Simulation summary

HSE predicts that the point defect As_Se in tetragonal Ga2 Se2 Te1 (I4_1md) (1 of 12 replaced) has an energy of substitution of 1.87 eV.
r²SCAN predicts that the point defect Ca_Zn in tetragonal Zn2SiO4 (zinc orthosilicate) (I-42d) (1 of 8 replaced) has an energy of substitution of -3.17 eV.
TASK gives a (100) slab of monoclinic Cd1 Cs1 In1 P2 (C2/m) (20.5 Å thick layer) a VBM depth below vacuum of 3.49 eV.
OFR2 predicts that monoclinic Cu4 S6 Sn1 Zr1 (Cm) (remark: doubtful: it includes the strain energy of another functional's geometry) has an enthalpy of mixing ΔH_mix from the Imm2 end members Cu2SnS3 and Cu2ZrS3 of 55.11 meV atom⁻¹.
GGA-PBEsol predicts that rhombohedral Au12 In6 Pd1 (R-3) has an E_f of -0.13 eV atom⁻¹.
HSE gives the point defect Cd_Cr in cubic Laves phase NbCr2 (1 of 16 replaced) an electronic density of states near the Fermi level (within about 0.4 eV) of 0.551 states/eV per atom.
r²SCAN predicts that a (010) slab of orthorhombic Pt6 Zn5 Zr1 (Cmmm) (12.0 Å thick layer) has an electron work function of 4.78 eV.
HSE predicts that orthorhombic Ni1 Sc6 Zn5 (Cmmm) has an electronic density of states near the Fermi level (within about 0.4 eV) of 0.503 states/eV per atom.
GGA-PBEsol predicts that the point defect N_O in rhombohedral CaZrO3 (calcium zirconium oxide) (R-3) (1 of 18 replaced) has a net magnetic moment of the simulation cell (spin only) of 1 μ_B and a largest local magnetic moment (spin contribution) of 0.645 μ_B.
r²SCAN gives monoclinic Ca1 Fe1 O5 Sb1 (C2/c) a largest local magnetic moment (spin contribution) of 3.832 μ_B.
r2SCAN+rVV10 gives the point defect Co_Cr in tetragonal Cr4 Fe5 (I4/mmm) (1 of 12 replaced) (remark: doubtful: the cells may be in different spin or electronic states, so their differences needn't come from the stated change) an energy of substitution of -1.11 eV.
ωB97X gives InAl3N4 (Cmmm) a computed largest energy gap near the Fermi level of 9.303 eV and a computed energy of the lowest unoccupied state relative to the highest occupied state of 9.303 eV.